DFT results

| formula | system | functional | remark | Eb,n (classical, CC diagram, q = 0 before capture) [eV] | activation barrier for capture of an electron at charge 0, Marcus model [eV] |
|---|---|---|---|---|---|
| monoclinic hafnium dioxide | As on the O site (As_{O}), oxygen site having 3 hafnium neighbours, mean distance 2.08 Å, excess of spin-up over spin-down worth 1 μB at charge 0 and 0 μB at charge -1 | HSE06 | one charge is never the lowest (negative U); such barriers missed their lab check, and real ones can be far lower | 0.45 | 0.45 |